Computed values

According to r2SCAN meta-GGA, a (101)-oriented surface of Mg2Y3Sc (P4/mmm) (7.0 Å film) has a mean distance to the nearest neighbour of 3.268 Å, a distance between the film's outermost nuclei of 5.457 Å and a shortest distance between two atoms of 3.210 Å.
At the DFT (PBEsol) level, a (10-10) surface slab of Mn3Cu4Ge2 (about 12 Å thick (on the ordered crystal's own axes), with Pd for the outermost Cu) shows a mean distance to the nearest neighbour of 2.465 Å, a height between the outermost atoms of 10.20 Å and a distance from a replaced site to the nearest atom of the rest of the film of 2.479 Å.
According to DFT (PBEsol), a (001)-oriented surface of Pb5Sn2S7 (P-1) (9.2 Å film) has a mean distance to the nearest neighbour of 2.689 Å, a distance between the film's outermost nuclei of 7.543 Å and a shortest distance between two atoms of 2.622 Å.
At the r2SCAN meta-GGA level, a (100)-oriented surface of TiPdNiAu (I-4m2) (9.6 Å film) shows a mean distance to the nearest neighbour of 2.613 Å, a distance between the film's outermost nuclei of 7.972 Å and a shortest distance between two atoms of 2.482 Å.
At the r2SCAN meta-GGA level, the (100) surface of HfTi2O (Cmmm) (6.9 Å film) shows a mean distance to the nearest neighbour of 2.132 Å, a distance between the film's outermost nuclei of 4.923 Å and a shortest distance between two atoms of 2.061 Å.
At the HSE06 hybrid DFT level, a (11-20)-oriented surface of LiBa2CuP2 (P-6m2) (10.7 Å film) shows a mean distance to the nearest neighbour of 2.618 Å, a distance between the film's outermost nuclei of 8.958 Å and a shortest distance between two atoms of 2.273 Å.
According to r2SCAN meta-GGA, a (10-11)-oriented surface of HfNiSi (R-3m) (10.5 Å film) has a mean distance to the nearest neighbour of 2.396 Å, a distance between the film's outermost nuclei of 9.467 Å and a shortest distance between two atoms of 2.213 Å.
According to r2SCAN meta-GGA, a (101)-oriented surface of SrSc2In3 (P4/mmm) (10.4 Å film) has a mean distance to the nearest neighbour of 3.069 Å, a distance between the film's outermost nuclei of 8.709 Å and a shortest distance between two atoms of 2.907 Å.